DFT results

decomposition of Al(CH3O)Cl* to AlCl* + CH3O* on D0₂₃-structured (I4/mmm) ZrAl3(110) with Al termination
functional: harmonic transition-state theory on r2SCAN+rVV10//rev-vdW-DF2
remark: the same calculation in rev-vdW-DF2 missed its lab check on barriers
log₁₀ of the forward rate constant k_f (s⁻¹) at 200 °C: 4.8
log₁₀ of the forward rate constant k_f (s⁻¹) at 300 °C: 6.1
log₁₀ of the forward rate constant k_f (s⁻¹) at 400 °C: 6.9
log10 of the site-normalized backward rate constant in s⁻¹ at unit coverages, 300 °C: 8.4

the reaction Hf(NH3)Br3* → Hf(NH3)Br2* + Br* on Hf/N-terminated HfN(100)
functional: harmonic transition-state theory on rev-vdW-DF2
remark: this method missed its lab check on barriers
log₁₀ of the forward rate constant k_f (s⁻¹) at 200 °C: 9.0
log₁₀ of the forward rate constant k_f (s⁻¹) at 300 °C: 9.6
log₁₀ of the forward rate constant k_f (s⁻¹) at 400 °C: 10.1
log10 of the site-normalized backward rate constant in s⁻¹ at unit coverages, 300 °C: 9.5

SiH2Cl2(ads) → SiHCl2(ads) + H(ads) on TaSi2(10-12) (Si termination, Ta precoverage 17.7 nm⁻²), supercell area of 1.53 nm²
functional: harmonic transition-state theory on rev-vdW-DF2
remark: this method missed its lab check on clean surfaces' barriers; the surface itself rearranges; an adsorbed state may be short-lived; it may split as it lands; the layer has a lower arrangement that the search missed; the barrier may be far too high, as the path may not begin at the reactant's lowest pose; the saddle is mainly another motion than the bond's breaking; further bonds break past the saddle
log₁₀ of the forward rate constant k_f (s⁻¹) at 200 °C: -14.8
log₁₀ of the forward rate constant k_f (s⁻¹) at 300 °C: -9.7
log₁₀ of the forward rate constant k_f (s⁻¹) at 400 °C: -6.2

the reaction Ti(CH3)2Cp2* → Ti(CH3)2(Cp)* + (Cp)* on Si-terminated C54-TiSi2(111) precovered with 8.8 Cl per nm², 1.82 nm² cell
functional: harmonic transition-state theory on r2SCAN+rVV10//rev-vdW-DF2
remark: the same calculation in rev-vdW-DF2 missed its lab check on clean surfaces' barriers; the surface itself rearranges; the layer rearranges into a lower form than its reference; the barrier may be far too high, as the path may not begin at the reactant's lowest pose; counts from the reactant's rearranged layer; the top may be too high, as its layer is in a higher form than the reactant's; may include a further rebuilding of the surface; a lower path may have been missed; only an estimate, as no saddle converged; may be too fast, as any rise to the separated fragments isn't counted
log₁₀ of the forward rate constant k_f (s⁻¹) at 200 °C: -10.0
log₁₀ of the forward rate constant k_f (s⁻¹) at 300 °C: -6.0
log₁₀ of the forward rate constant k_f (s⁻¹) at 400 °C: -3.1